First-principles data

At the r2SCAN ΔSCF on r2SCAN+rVV10 geometries level, a C atom (bonded to 3 H and Pt; C-Pt 2.12 Å) of intact adsorbed Pt(MeCp)Me3 on structurally distorted (100)-oriented cubic TaN with a bare surface (surface concentration Γ = 0.65 nm⁻²) (remark: not checked against measurements; the thin slab distorts; the surface is metastable, as it has a lower form; partly dissociated, with a bond stretched by over 18%; the slab is probably too thin, so it may be 0.4 eV off) shows a C 1s XPS chemical shift vs. C bonded to 3 H and Pt in gas-phase (MeCp)PtMe3 (adsorbate-free surface work function added) of -2.08 eV, an initial-state part of the C 1s shift (relative to C bonded to 3 H and Pt in gaseous Pt(MeCp)Me3, after adding the adsorbate-free surface's work function) of -0.13 eV and a final-state (screening) part of the C 1s shift (relative to C bonded to 3 H and Pt in gaseous Pt(MeCp)Me3, after adding the adsorbate-free surface's work function) of -1.95 eV.
At the RPBE//rev-vdW-DF2 level, the reaction ZrBr<sub>4</sub>(g) + 8 SiH<sub>3</sub>Cl(g) → ZrSi<sub>2</sub>(s) + 2 SiBr<sub>2</sub>(g) + 4 SiCl<sub>2</sub>(g) + 12 H<sub>2</sub>(g) (remark: this method missed its lab check, putting depositions too far uphill) shows an electronic energy change of the reaction, ΔE of 8.50 eV, a free energy change of the reaction at 200 °C, 1 bar of each gas of 2.66 eV, a free energy change of the reaction at 300 °C, 1 bar of each gas of 1.58 eV and a free energy change of the reaction at 400 °C, 1 bar of each gas of 0.49 eV.
According to r2SCAN+rVV10, the band of the O-H stretch of OH bonded to two Hf (the lower in wavenumber of 2 such; one mode per cell) at the reacting site before the step O-H* + O-HfCl3* → (O)2HfCl2* + HCl (earlier: HfCl4 binds at O-H and loses Cl as HCl) on amorphous HfO<sub>2</sub> surface with 6.7 OH groups per nm² (cell area 1.2 nm²) (remark: not checked against measurements; one small patch, and a learned potential made the glass) has a surface-normal component of the infrared intensity per cell of 12 km/mol.
According to PBEsol on HSE06 geometries, Al<sub>Zr</sub>–V<sub>O</sub> in monoclinic ZrO<sub>2</sub> (charge +2, spin 1/2, on the O site with 3 Zr at a mean 2.09 Å, about C1 symmetry, nucleus: Al with 5 O at 1.85 to 1.91 Å, part of the defect, 1.86 Å from the atom with the most spin) has a ²⁷Al nuclear quadrupole coupling constant (NQCC) of 5.66 MHz and a net unpaired spin inside the atomic Voronoi polyhedron of -0.007 electrons.
At the r2SCAN+rVV10 level, an F atom (bonded to 2 In of the surface; one of 2 alike) of reacted ClF3 (split into Cl (on In and P), 2 × F (on In) and F (on P)) on bare InP(110) surface (surface concentration Γ = 0.68 nm⁻²) (remark: other products may be lower) shows a shortest adsorbate–surface F–In distance of 2.14 Å, a length of the longest bond from fluorine to surface indium of 2.15 Å and a z − z(top heavy atom of the adsorbate-free surface) of -0.9 Å.
At the transition-state theory with Eckart tunneling on PBE0-D3(BJ)//ωB97X-D3(BJ) level, the gas-phase ligand-exchange reaction WOF<sub>4</sub> + Ga(CH<sub>3</sub>)<sub>3</sub> → WO(CH<sub>3</sub>)F<sub>3</sub> + Ga(CH<sub>3</sub>)<sub>2</sub>F (remark: not checked against measurements; a lower saddle may exist) shows a log₁₀ of the rate coefficient in cm³ molecule⁻¹ s⁻¹ at 100 °C in the high-pressure limit of -17.7, a log₁₀ of the rate coefficient in cm³ molecule⁻¹ s⁻¹ at 200 °C in the high-pressure limit of -17.1, a log₁₀ of the rate coefficient in cm³ molecule⁻¹ s⁻¹ at 300 °C in the high-pressure limit of -16.7 and a log₁₀ of the rate coefficient in cm³ molecule⁻¹ s⁻¹ at 400 °C in the high-pressure limit of -16.4.
At the PBEsol on r2SCAN geometries level, vacancy-mediated migration of Ir in hexagonal VN (P-6m2, #187) (at a V lattice site with a paired V vacancy, rich limits bounded by the pure elements or by spontaneously forming vacancies, no competing compounds included) (remark: the same calculation in r2SCAN missed its lab check; diffusion in real samples may be far faster) shows a diffusion activation energy at the equilibrium vacancy concentration under V-rich conditions of 7.19 eV and a diffusion activation energy at the equilibrium vacancy concentration under N-rich conditions of 4.43 eV.
At the RPBE//r2SCAN+rVV10 level, the reaction GaCl3(g) → GaCl2* + Cl* (dissociative adsorption; GaCl2 goes to the Ga atom and Cl to the As atom) at two top atoms that face each other across a trough (bare Ga and bare As) on adsorbate-free GaAs(110) (1.35 nm² surface cell) (remark: r2SCAN+rVV10 missed its lab check on barriers; a higher saddle may lie on the way) shows a transition-state energy relative to the adsorbed state of 2.09 eV, an energy of the transition state above the separated reactants of 1.12 eV and an activation energy for the back reaction of 0.70 eV.
At the r2SCAN on HSE06 geometries level, N<sub>O</sub>–S<sub>O</sub> in alpha-quartz SiO<sub>2</sub> (P3<sub>2</sub>21, #154) (defect charge 0, electron spin 1/2, point symmetry ~C1) shows a N↑ − N↓ summed over all N atoms of 0.73 electrons, a N↑ − N↓ summed over all O atoms of 0.08 electrons, a N↑ − N↓ summed over all S atoms of 0.18 electrons and a N↑ − N↓ summed over all Si atoms of 0.01 electrons.
According to RPBE//rev-vdW-DF2, the reaction Mo(CH2CHCH2)Cp(CO)2* → Mo(CH2CCH2)Cp(CO)2* + H* on Mo(321) precovered with 1.8 (Cp) per nm² (surface cell area 1.67 nm²) (remark: the clean surface was searched harder than the layer; it binds differently on the clean surface) has a ΔΔE_TS (covered − clean, each vs. gas phase) of 2.16 eV.
According to DFT (r2SCAN), an O atom (bonded to 2 In and 2 Zn; 3.63 Å from the defect) at interstitial H (charge +1; as a hydroxyl; nearest metals Zn at 2.4 Å, In at 2.6 Å, In at 2.8 Å, In at 2.9 Å and In at 3.0 Å) in indium zinc oxide (amorphous, 2 In per 1 Zn) (remark: not checked against measurements; a learned potential made the glass; the structure isn't a minimum in HSE06; without the cell's charged background, about 0.2 eV higher per unit of positive charge; with the core hole its sign may differ) has an initial-state ΔBE(O 1s) vs. the O mean in the defect-free film of 0.68 eV and a ΔE<sub>B</sub>(O 1s, initial state) with respect to the same site in the defect-free cell of 0.04 eV.
At the PBE0-D3(BJ) on r2SCAN+rVV10 geometries level, the reaction Zn-O + NH3 → Zn-NH2 + H-O of one molecule with one Zn-O bond in glassy Zn<sub>2</sub>SiO<sub>4</sub> (one typical reaction site, bond length 1.94 Å, first shell of the attacked Zn: 4 O, of the leaving O: 1 Si and 2 Zn at 106° and 113° to the bond) (remark: a learned potential made the glass; the attacked bond doesn't fully break) shows a theoretical zone-center band gap of the transition-state supercell of 4.69 eV and a theoretical supercell band gap at Γ in the product state of 4.14 eV.
According to LAK on r2SCAN geometries, a Ga atom (bonded to 4 O at 1.84 to 1.88 Å) in gallium zinc oxide (amorphous, 1 Ga per 1 Zn) (sample 4, generated by quenching, no defect introduced) (remark: such values missed their lab check; a learned potential made the glass) has a ⁷¹Ga quadrupolar coupling constant C_Q of 14.9 MHz.
At the r2SCAN with HSE06 band edges level, the point defect Nb<sub>Y</sub> in YAG (Al<sub>5</sub>Y<sub>3</sub>O<sub>12</sub>) (Ia-3d, #230) shows a zero-phonon line energy E<sub>ZPL</sub> for capture of an electron by the defect with charge +2 of 3.42 eV, a d<sub>FC</sub> (electron capture, initial charge state +2) of 0.92 eV, a mean phonon energy E<sub>ph</sub> for capture of an electron by the +2 charge state of 80 meV, a lower bound to the Huang-Rhys S factor for electron capture at a centre in charge state +2 of 11.6, a classical energy barrier to non-radiative electron capture by the defect in charge state +2 of 1.70 eV and a PL FWHM (300 K, electron capture, initial charge +2) of 0.67 eV.
According to PBEsol ΔSCF on r2SCAN+rVV10 geometries, a Cl atom (bonded to 3 Pd of the surface) of the adsorbed product of the step MoCl5 → MoCl4* + Cl* on clean Pd(111) (surface concentration Γ = 0.95 nm⁻²) (remark: not checked against measurements; may be in another magnetic state; the product may have lower forms) has a Cl 2p3/2 binding energy shift relative to Cl bonded to H in gas-phase HCl (work function of the adsorbate-free surface added) of -3.89 eV.
According to hybrid DFT (HSE06), Mg on Hf's site next to interstitial H in HfZrO4 (Pc) (polar orthorhombic phase, Hf and Zr in alternate (001) planes, charge 0, spin 1/2, about C1 symmetry, nucleus: H with 1 O at 0.98 Å, 1 Mg at 2.14 Å and 1 Zr at 2.54 Å, part of the defect, 2.98 Å from the atom with the most spin) (remark: this charge is never the stable one) has an eigenvalue of A(¹H) closest to zero of -2.16 MHz, an intermediate-magnitude principal value of the ¹H hyperfine tensor of -3.05 MHz and a ¹H A-tensor principal component of greatest magnitude of 4.46 MHz.
At the hybrid DFT (HSE06) level, F-doped amorphous Ga-Zn-O (one F_O, Ga:Zn = 1:5) (remark: a learned potential made the glass; not checked against measurements; a lower hop is often missed; one hop doesn't show how mobile it is) shows a site-to-site σ of the lowest single-hop barrier, F moving in charge state +1 of 0.42 eV.
At the r2SCAN+rVV10 level, the reaction Si-O + HBr → Si-Br + H-O of one molecule with one Si-O bond in glassy Hf<sub>2</sub>Si<sub>2</sub>O<sub>5</sub>N<sub>2</sub> (at a representative 1.67 Å bond without the molecule present, the attacked Si binds 2 O and 2 N and the leaving O binds 2 Si at 129° to the bond) (remark: a learned potential made the glass) shows a Bader effective charge of the Si being attacked of 3.15 e and a Bader charge of the leaving oxygen of -1.65 e.
At the HSE06 on r2SCAN+rVV10 geometries level, ZrO<sub>2</sub>:(La,H) in the polar Pca2₁ phase, 3.12% cation-site La and 1.56% anion-site H (stress-free, one Zr<sub>31</sub>LaO<sub>63</sub>H SQS, homogeneous ferroelectric reversal along the tetragonal-mediated path) shows a theoretical band gap E<sub>g</sub> (at the transition state) of 5.55 eV.
At the optB88-vdW//rev-vdW-DF2 level, the reaction Ir(EtCp)(chd)* → Ir(chd)* + (EtCp)* on Ir(111) precovered with 5.0 O per nm² (1.61 nm² cell, chd: 1,3-cyclohexadiene) (remark: the same calculation in rev-vdW-DF2 missed its lab check on clean surfaces' barriers; any barrier to entering the layer is left out; DFT didn't follow the whole path) shows an E<sub>TS</sub> − E(gas-phase reactant) of -0.52 eV.
According to PBEsol at r2SCAN's lattice, P<sub>Ge</sub>–Y<sub>Ge</sub> in quartz-type GeO<sub>2</sub> (charge 0, C1 symmetry, local vibrational mode: the 2nd highest of 9, mainly a stretch of O-P) (remark: its lab check passed, but had no case like this) has a wave number within the harmonic approximation of 1046 1/cm.
At the DFT (r2SCAN) level, an In atom (bonded to 6 O; 2.73 Å from the defect) at interstitial H (charge -1; as a hydroxyl; nearest metals In at 2.5 Å, In at 2.6 Å, In at 2.7 Å, Ga at 2.8 Å and Ga at 3.1 Å) in indium gallium oxide (amorphous, 2 In per 1 Ga) (remark: such values missed their lab check, which had only other elements; a learned potential made the glass; metals trap two of the electrons, and in HSE06 such forms are almost never as stable as charge +1; includes a lasting rearrangement of the glass) shows a ¹¹⁵In NQCC (C_Q) of 201 MHz and a quadrupolar asymmetry parameter η<sub>Q</sub> of 0.72.
According to r2SCAN+rVV10, Y adatom defect on a suspended 1T-PtSe<sub>2</sub> monolayer (remark: the same atoms are lower as another defect; such values missed their lab check) has a (+1/0) charge transition level above the VBM of 0.41 eV, a (+1/0) charge transition level below the CBM of 1.16 eV, a vacuum-referenced (+1/0) charge transition level of -5.54 eV, a (0/-1) charge transition level above the VBM of 1.06 eV, a (0/-1) charge transition level below the CBM of 0.51 eV and a vacuum-referenced (0/-1) charge transition level of -4.89 eV.
According to HSE06-D3//r2SCAN+rVV10, N<sub>2</sub>H<sub>4</sub> on a Ge(100)-(2×1) slab whose dimers each hold one OH and one H, with all OH on the same side of the row (intact molecule, surface coverage 0.78 nm^-2) (remark: not checked against measurements) has an adsorbate binding energy E<sub>b</sub> (more negative = stronger binding) of -0.80 eV.
At the HSE06+D3(BJ)//r2SCAN+rVV10 level, Ga_1 on monolayer WS<sub>2</sub> (remark: the same calculation in r2SCAN+rVV10 missed its lab check on metal adatoms) shows an adatom adsorption energy E<sub>ads</sub> (gas-phase atom as zero, negative if bound) of -1.105 eV.
According to rev-vdW-DF2 + harmonic transition-state theory, outward diffusion of oxygen at the Mo/Si-terminated tetragonal MoSi<sub>2</sub>(110) surface (1.9 O/nm², most stable site at 2.15–4.3 Å depth → most stable site at depth ≤ 2.15 Å) (remark: not checked against measurements) has a log₁₀(k/s⁻¹) at 200 °C of 4.8, a log₁₀(k/s⁻¹) at 300 °C of 6.2 and a log₁₀(k/s⁻¹) at 400 °C of 7.3.
According to harmonic transition-state theory on rev-vdW-DF2, the reaction Al(C2H5)(Cp)* → Al(C2H5)* + (Cp)* on Al/Sc-terminated Al3Sc(111) (remark: this method missed its lab check on barriers) has a 200 °C forward rate constant, log10(k/s⁻¹) of 10.5, a 300 °C forward rate constant, log10(k/s⁻¹) of 10.8, a 400 °C forward rate constant, log10(k/s⁻¹) of 11.1 and a log10 of the reverse rate constant in s⁻¹ at 300 °C, per site at unit coverages of 3.3.
According to DFT (r2SCAN), an added Sb atom in orthorhombic RhSi (Pnma, #62) (having replaced one Si by kick-out, that Si pushed off its site) has a net Bader charge of antimony of 0.59 e, a local magnetic moment on Sb of 0 μB, a relaxation volume of 25.3 Å3, a minimum Sb-Rh distance of 2.57 Å and a minimum Sb-Si distance of 2.78 Å.
According to DFT (PBEsol), B3-type ZnS with Mg at 41.7% cation-site occupancy (no applied stress, one SQS realization with cell contents Zn<sub>28</sub>Mg<sub>20</sub>S<sub>48</sub>) (remark: the same calculation in HSE06 missed its lab check) has a theoretical band gap E<sub>g</sub> (counting any defect levels) of 2.51 eV.
At the r2SCAN+rVV10 level, glassy CaMgSi<sub>2</sub>O<sub>6</sub> (110-atom supercells, 5 samples) (remark: a learned potential made the glass) shows a theoretical median Γ–Γ gap including band-tail levels of 4.52 eV.
According to DFT (r2SCAN), B on Mg's site next to F on O's site in MgO (Fm-3m) (charge +2, atom: F with 5 Mg at 2.08 to 2.20 Å, part of the defect) has a net Bader charge on F in the ground state of -0.92 e.
According to DFT (PBEsol), the point defect As<sub>Al</sub> in wurtzite AlN (P6<sub>3</sub>mc, #186) (q = -1, spin S = 1/2) (remark: from a small supercell, whose images affect the defect strongly) has an on-site force constant of As along the softest direction of 8.8 eV/Å², an intermediate principal value of the onsite force-constant tensor Φ<sub>ii</sub> of the arsenic atom of 13.0 eV/Å² and an on-site IFC of As (stiffest axis) of 13.6 eV/Å².